With GGA-PBEsol, we obtain for a two-dimensional (2D) nanosheet of Bi2S3 (+2.4% in-plane biaxial strain) an ionization potential of 6.5 eV.
Calculations on a sheet of Cu2WS4 with GGA-PBEsol yield an ionization potential of 5.7 eV.